Calculated properties

Crystal	Case	Method	Remark	Relative stacking energy, referenced to AbBcBbA BaAcAaB [meV per unit cell]
bilayer of WSiGeN4 (N-Si-N-W-N-Ge-N from the bottom) in AbBcBbA CbBaBbC stacking	stacking sequence read from the bottom up, capital letters denote anions	HSE06-D3(BJ) on r2SCAN+rVV10 geometries	not checked against measurements; sensitive to the layer spacing, which this method didn't relax	62.14